Calculated properties

At the HSE06 ΔSCF on r2SCAN geometries level, Ba substituting for Hf next to S substituting for O (Ba<sub>Hf</sub>–S<sub>O</sub>) in m-HfO<sub>2</sub> (charge 0, on the O site with 3 Hf at 2.04 to 2.14 Å, atom: Ba with 6 O at 2.34 to 2.64 Å and 1 S at 2.74 Å, part of the defect) (remark: such values missed their lab check, which had only other elements) shows a Ba 3d core-level binding energy shift relative to substitutional Ba on the Hf site in charge state -2 of 1.09 eV.